r2SCAN+rVV10 run on ZnInN2 (I-42d), (112) surface finished: surface energy = 1.35 J/m²
DFT-r2SCAN run on ZnAl3As3S (Pmn21), (010) slab finished: surface energy = 0.47 J/m²
r2SCAN+rVV10 run on zinc-blende MnSe, (211) slab finished: surface energy = 0.82 J/m²
r2SCAN+rVV10 run on KMoOCl2F3 (P-1), (10-2) slab finished: surface energy = 0.16 J/m²
r2SCAN+rVV10 run on Ga7AlSb4As4 (P2), (102) slab finished: surface energy = 0.77 J/m²
DFT-r2SCAN run on Re6OsIr (P-6m2), (10-13) slab finished: surface energy = 3.45 J/m²
r2SCAN+rVV10 run on PoSe3 (P21/m), (20-1) slab (remark: perhaps lowered by a distortion) finished: surface energy = 0.21 J/m²
r2SCAN+rVV10 run on NaBiSe2 (P41212), (101) slab finished: surface energy = 0.38 J/m²
DFT-r2SCAN run on CaGa2O4 (Fd-3m), (100) slab (remark: may be polar) finished: surface energy = 1.35 J/m²
DFT-r2SCAN run on ordered Ge0.75Si0.25O2 (P21/c), (102) slab finished: surface energy = 1.31 J/m²
r2SCAN+U run on Mn2Sb2O7 (P31), (11-20) slab finished: surface energy = 1.24 J/m²
DFT-r2SCAN run on Ca6LaPt3 (P63mc), (10-10) slab finished: surface energy = 0.62 J/m²
r2SCAN+rVV10 run on Ga2O2NCl5 (P-1), (101) slab finished: surface energy = 0.09 J/m²
DFT-r2SCAN run on Ca4LaBi3O (P4/mmm), (110) surface finished: surface energy = 0.66 J/m²
DFT-r2SCAN run on Ba2ZnN2 (I4/mmm), (110) surface finished: surface energy = 0.42 J/m²
r2SCAN+rVV10 run on TlI2 (P21/c), (101) surface finished: surface energy = 0.22 J/m²